Computed values

[PBE0-D3(BJ) on r²SCAN+rVV10 geometries] amorphous SiOCN with 11 at.% H (Si40O40N18C10H14 model), reaction Si-N + H2O → Si-OH + H-N of one molecule with one Si-N bond, at one 1.73 Å bond picked as typical, with the attacked Si bonded to 2 O, 1 N and 1 C, and the leaving N to 3 Si at angles of 116° and 118° to the bond (remark: the glass is a bond-switching model): theoretical zone-center band gap of the bare supercell before adding the molecule = 6.46 eV, theoretical Γ-point band gap of the supercell in the pre-reaction complex = 6.41 eV
[PBE0-D3(BJ)/SMD//B3LYP-D4] the aqueous cleavage of the Si-H bond of Si(OSiH3)3-H (a cluster model of silicon's native oxide) by F⁻, 3 further explicit waters, etchant at 1 mol/L, associative path (remark: this method missed its lab check): Gibbs free energy of the reactant complex relative to the separated reactants at 25 °C = 47.7 kJ/mol, ΔG(separated reactants → intermediate adduct) at 25 °C = 36.0 kJ/mol, Gibbs energy of the second transition state relative to the separated reactants (Si-O forms, Si-H breaks and 2 H transfers, 25 °C) = 75.5 kJ/mol, relative free energy of the product complex (PC) at 25 °C, with the sum of the isolated reactants set to zero = -41.4 kJ/mol
[HSE06 ΔSCF on r²SCAN+rVV10 geometries] clean monoclinic ZrO2(-111) surface, C atom (bonded to H and 2 C) of intact adsorbed hexafluoroacetylacetone (enol), coverage 0.75 per nm² (remark: not checked against measurements; at best metastable, as a reacted form is lower): shift in carbon 1s binding energy from that of carbon bonded to hydrogen and 2 carbon atoms in hexafluoroacetylacetone vapour = -2.30 eV
[rev-vdW-DF2] the reaction HCO* → CH* + O* on Ni/Si-terminated NiSi(010) (axes b < a < c): carbon-oxygen distance in the activated complex (bond being broken) = 2.13 Å, abs(ν_imag) at the TS, rigid slab = 307 cm^-1, net Bader charge of the adsorbate at the transition state = -2.10 e, zero-point energy correction to the forward activation energy = -0.08 eV
[PBEsol] interstitial F in a stack of amorphous SiO2 sandwiched between Ru(0001) electrodes, with an excess of 1.1 O per nm², 1.7 Å from the electrode's outer plane at interface 1, 10.5×10¹³ per cm² (remark: one site in one model; only its sign was checked against measurements): change in the barrier to electrons at the gate electrode (positive when the effective work function goes up) = 0.08 eV
[CCSD(T)//ωB97X-D3(BJ)] gas-phase dissociative ionization e⁻ + AlMe2(AsH3) → AlMe2⁺ + AsH3 + 2 e⁻ (remark: not checked against measurements): thermochemical threshold at 0 K = 6.45 eV
[r2SCAN] Mg and Ge co-doped wurtzite GaN (25% and 25% of cation sites, respectively), stress-free, one quasi-random Ga24Mg12Ge12N48 cell (remark: not checked against measurements): lattice parameter a = 3.215 Å, lattice constant c = 5.192 Å
[r²SCAN+rVV10//rev-vdW-DF2] cyclo[CH(SiCl2)CHCHCHCH]* → cyclo[CH(SiCl)CHCHCHCH]* + Cl* on CsCl-type RuSi(110) with mixed Ru/Si termination (remark: not checked against measurements): reaction energy E_rxn, non-interacting separate adsorbates = 0.37 eV
[r²SCAN on r²SCAN+rVV10 geometries] amorphous SiO2 of ordinary density, built by bond switching, one N2 molecule, at one cell's bottleneck, in a ring of 7 Si and 7 O atoms, centred 2.32 Å from the nearest atom of the undisturbed glass, closest contact N to O 2.53 Å (remark: the same calculation in r2SCAN+rVV10 missed its lab check on average over such films; the glass is a bond-switching model): permeation activation energy EP (maximum along the most favorable pathway through the glass, measured from the free gas) = 1.27 eV, bottleneck energy of the easiest diffusion path through the glass, relative to the most stable site = 1.35 eV
[RPBE//rev-vdW-DF2] reaction Ti(N(CH3)2)3(Cp)* → Ti(N(CH3)2)2(Cp)* + N(CH3)2* on Al-terminated γ-TiAl(110) (remark: may include the slab's own magnetism): apparent activation energy relative to the gas-phase reactant = 1.44 eV
[r²SCAN+rVV10] hydroxylated α-Al2O3(0001), with 15.3 bridging OH per nm², band of the antisymmetric C-H stretch of CH3 bonded to N (the higher in wavenumber of 2 such; 2 modes per cell) at the reacting site after the step O-H* + SiMe2(NMe2)2 → O-SiMe2(NMe2)* + HNMe2, 1.4 nm² cell (remark: the product may have lower forms): average interatomic distance in the bonds that stretch = 1.091 Å, Cartesian spring constant between the bonded atoms along the internuclear axis = 30.1 eV/Å²
[rev-vdW-DF2] W(110) (clean surface), ordered monolayer of the alkyne C6H10 (R-C≡CH → RCC* + ½ H2, R = butyl), 3.54 molecules per nm², 1 per cell (remark: not checked against measurements): SAM formation energy per molecule vs the unfunctionalized surface and gas-phase precursor (negative if exothermic) = -4.10 eV, SAM formation energy per area vs the unfunctionalized surface and gas-phase precursor (favorable when negative) = -14.5 eV/nm², work function of the bare surface = 5.06 eV
[rev-vdW-DF2] SiH3SiH2 adsorbed on a (0001) ruthenium surface already carrying 2.5 acetylacetonate groups per square nanometer, 1.59 nm² cell, acac: acetylacetonate (remark: this method missed its lab check on clean surfaces; an adsorbate has partly split): formation energy relative to SiH4(g) and H2(g) = -3.51 eV
[HSE06] bixbyite indium sesquioxide, F incorporated on the O sublattice complexed with N incorporated on the O sublattice, in its lowest form at each charge (remark: the supercell may bias an open shell's anisotropy; not checked against measurements): lowest eigenvalue of the elastic dipole tensor in charge state +1, with the Fermi level at the VBM (positive for lattice expansion) = 3.1 eV, intermediate principal double-force moment of the defect (elastic dipole, positive = expansive), charge +1, Fermi level at the top of the valence band = 4.1 eV, largest elastic dipole eigenvalue at charge +1, Fermi energy at the valence-band maximum (positive if the lattice expands) = 8.2 eV
[r2SCAN] amorphous 2:1:2 indium-gallium-zinc oxide, O atom (bonded to 2 In and 1 Zn; to 2 In and 2 Zn without the defect; 2.90 Å from the defect) at interstitial H (charge -1; as H on metal; nearest metals Zn at 1.5 Å, Zn at 1.9 Å, Zn at 2.3 Å, In at 2.7 Å and Zn at 3.3 Å) (remark: not checked against measurements; a learned potential made the glass; usually not the lowest form at this charge; includes a lasting rearrangement of the glass; without the cell's charged background, about 0.2 eV higher per unit of positive charge; with the core hole its sign may differ): initial-state contribution to the O 1s binding energy shift from the average over O atoms in the defect-free film = -0.41 eV, initial-state ΔBE(O 1s) vs. the same atom without the defect = -0.37 eV
[r²SCAN on r²SCAN+rVV10 geometries] unsupported (001) thin film of β-phase (C2/m) Ga2O3 with a thickness of 6 cation layers, indexed on a 12.2 × 3.0 × 5.8 Å cell, 2×1 cell, with 2 HF taken up on each face per 37 Å² cell (remark: not checked against measurements; sensitive to the arrangement of H): absolute value of the vacuum-level discontinuity across the film = 0.00 eV